Computed values

Crystal, Space group, Functional, Result
Cs3Sr2F7, #139, r2SCAN, n(Cs 5p) per atom summed over filled states 5.9; mean energy of the filled cesium 5p states measured from the valence band edge -5.05 eV; n(F 2p) per atom summed over filled states 5.8; mean energy of the filled fluorine 2p states measured from the valence band edge -0.66 eV
Y2NiRuAl4, #38, r2SCAN, elastic modulus c44 36.7 GPa; elastic modulus c55 56.1 GPa; elastic modulus c66 94.7 GPa
Zr2CuGa3, P63/mmc, r2SCAN, V/N 16 Å³/atom
monoclinic NbTe2, C2/m, r2SCAN+rVV10, n(Nb 4d) per atom summed over filled states 4.4; mean energy of the filled niobium 4d states measured from the Fermi level -2.38 eV; n(Te 5s) per atom summed over filled states 1.8; mean energy of the filled tellurium 5s states measured from the Fermi level -11.33 eV; n(Te 5p) per atom summed over filled states 4.1; mean energy of the filled tellurium 5p states measured from the Fermi level -3.01 eV
Rb2NpCl8, #12, r2SCAN+U, Np spin moment magnitude (with SOC) 2.73 μ_B; total m_s (with SOC) 2.88 μB per formula unit
NiRhAl2, #51, r2SCAN, R at λ = 450 nm 39 %; R at λ = 550 nm 45 %; R at λ = 633 nm 54 %; R at λ = 650 nm 56 %
K2SrNpF8, #47, r2SCAN, hole effective mass along the a axis 9.9 mₑ
Cs2Ce(PO4)2, #164, r2SCAN, hole effective mass in the ab plane 4.4 mₑ
Sr2In2Bi2P, #12, r2SCAN+rVV10, interband ε_2 at 0.5 eV 35; interband ε_2 at 0.75 eV 16; interband ε_2 at 1 eV 14; interband ε_2 at 1.25 eV 16; interband ε_2 at 1.5 eV 14; interband ε_2 at 2 eV 11
YbCuGa3, #12, r2SCAN, shortest Cu–Ga distance 2.34 angstrom; shortest Yb–Ga distance 3.08 angstrom
NaHg2GaCl4, P1, r2SCAN+rVV10 shifted to the HSE06 gap, direct absorption edge (α = 1 μm⁻¹) 3.21 eV; computed offset of the absorption onset above the band gap 0.35 eV; direct absorption edge (α = 10 μm⁻¹) 3.49 eV; direct-transition absorption coefficient α(589 nm) 0.00 per μm; limiting efficiency of a 0.5-micrometre-thick solar cell based on the direct absorption spectrum 2.4 %
Li2BaGeS4, I-42m, r2SCAN, formation energy from the elements -1.5 eV per atom
Sr2InRuO6, #225, r2SCAN, highest spin moment in any atom-centred sphere 1.57 μ_B
Ra3Np2N6, #139, r2SCAN, Bader volume averaged over Ra sites 28.5 Å^3; Bader volume averaged over Np sites 18.3 Å^3; Bader volume averaged over N sites 15.8 Å^3
C14H13Ag2NO5P2, #2, r2SCAN+rVV10, n(O 2p) per atom summed over filled states 5.0; mean energy of the filled oxygen 2p states measured from the valence band edge -3.82 eV; n(N 2p) per atom summed over filled states 3.6; mean energy of the filled nitrogen 2p states measured from the valence band edge -4.42 eV; n(H 1s) per atom summed over filled states 0.7; mean energy of the filled hydrogen 1s states measured from the valence band edge -5.83 eV
MnPdAuAl, #216, r2SCAN, computed bandgap energy 0.0 eV
SrZn2AlGe, I4mm, r2SCAN, shortest Al–Ge distance 2.55 angstrom; shortest Zn–Al distance 2.59 angstrom; shortest Sr–Ge distance 3.28 angstrom
CaTiSeO6, #163, r2SCAN, magnitude of C_Q(O) 8.07 MHz; highest zero-field quadrupole resonance frequency of the O nuclei 2.40 MHz
LiCa2PuTe4, #10, r2SCAN+rVV10, magnetization M 0.0 μ_B/atom
CsHgPd2F8, P-1, r2SCAN, electron effective mass at 2° from the a axis 22 mₑ
CaIn2Ga4, #63, r2SCAN, width of the hyperbolic frequency range 0.13 eV; mean imaginary part of the interband dielectric function from 800 to 2500 nm 30
C4H7N2O3PZn, #19, HSE06, computed bandgap energy 6.0 eV
La2Ga, #62, r2SCAN, lanthanum 5d density of states at the Fermi energy per eV per lanthanum atom 0.65; lanthanum 4f density of states at the Fermi energy per eV per lanthanum atom 0.087; gallium 4s density of states at the Fermi energy per eV per gallium atom 0.027; gallium 4p density of states at the Fermi energy per eV per gallium atom 0.25
CuHg2TeO6, C2/m, r2SCAN, magnetization M 0.0 μ_B/atom
InGa5Al, #123, r2SCAN, absorption cross section per unit volume of a small sphere in water from 400 to 700 nm 3.6 μm²/μm³; absorption cross section per unit volume of a small sphere in water from 700 to 1350 nm 1.0 μm²/μm³
CaNiH4, #63, HSE06, computed bandgap energy 1.0 eV
Sr4MnTaO8, #65, HSE06, computed bandgap energy 2.5 eV
K2PbBr6, #14, r2SCAN+rVV10, mean energy of the filled bromine 4p states measured from the valence band edge -0.99 eV
LiMo2O5(AsO4), Pmmn, r2SCAN, average Bader charge of Li 0.92 e; average Bader charge of Mo 2.81 e; average Bader charge of As 2.91 e; average Bader charge of O -1.05 e
Ba2BiMgO6, Fm-3m, HSE06, size of the largest magnetic moment inside any oxygen atomic sphere 0.18 μ_B
CsCuBrF2, #63, r2SCAN, V/N 22 Å³/atom
Hf(SeO3)2, P21/c, r2SCAN, compression modulus 42 GPa